baddeleyite (ZrO2), nitrogen at the oxygen position (NO), Wyckoff 4e, first shell of 3 Zr + 1 O, mean neighbour distance 2.21 Å, atoms exchanged with the pure elements by HSE06 (remark: not checked against measurements) → charge-state +3 formation energy (EF at the VB maximum) 0.16 eV
MgZn7Se8 (F-43m), As on Mg's site, an ordered alloy, in the growth that favours it most, with chemical potentials relative to the elements of 0 eV for As and -2.71 eV for Mg by r²SCAN with HSE06 band edges (remark: not checked against measurements) → charge-state +2 formation energy (EF at the VB maximum) -0.18 eV, charge-state +1 formation energy (EF at the VB maximum) 0.11 eV, charge-state 0 formation energy (EF at the VB maximum) 1.97 eV, charge-state -1 formation energy (EF at the VB maximum) 4.21 eV, defect formation energy E^f for a mid-gap Fermi level 1.36 eV
beta-Ga2O3 (C2/m), interstitial chlorine (Cl_i), at the chemical-potential limit giving the lowest formation energy, Δμ(Cl) = -1.2 eV (elemental reference) by r²SCAN with HSE06 band edges (remark: a lower state may be missing; not checked against measurements) → charge-state +2 formation energy (EF at the VB maximum) 2.48 eV
t-HfO2, yttrium at the hafnium position (YHf), using elemental reference phases for the atomic chemical potentials by HSE06 (remark: a hybrid suits this metal reservoir poorly; not checked against measurements) → charge-state +1 formation energy (EF at the VB maximum) 0.58 eV